We ran PBEsol ΔSCF on r2SCAN+rVV10 geometries on a C atom (in C3H9Si; bonded to 3 H and Si; one of 3 alike) of reacted SiMe3Cl (split into C3H9Si (on O) and Cl (on Ti)) on bare anatase TiO2(101) (coverage 0.86 per nm²) (remark: its lab check passed, but had no case like this; other products may be lower) and found that its core-level C 1s binding energy (from the vacuum level of the adsorbate-free surface, calibrated to one measured line) is 289.32 eV. We ran transition-state theory on r2SCAN+rVV10 on the reaction Hf-O + H2 → Hf-H + H-O of one molecule with one Hf-O bond in a-HfO2 (at one 2.2 Å bond picked as typical, with the attacked Hf bonded to 8 O, and the leaving O to 3 Hf at angles of 103° and 144° to the bond) (remark: not checked against measurements; a learned potential made the glass; other bonds change too; the search is unsure in glasses with a metal; includes the molecule's move from another atom, where it may react more easily; rough, as the saddle's unstable mode wasn't resolved; the attacked bond doesn't fully break; a higher saddle may lie on the way; no tunnelling or back reaction) and found that its log10 of the rate constant in s⁻¹ (once the molecule is beside the bond, 400 °C) is -5.1 and its log10 of the rate constant in s⁻¹ (once the molecule is beside the bond, 900 °C) is 2.0.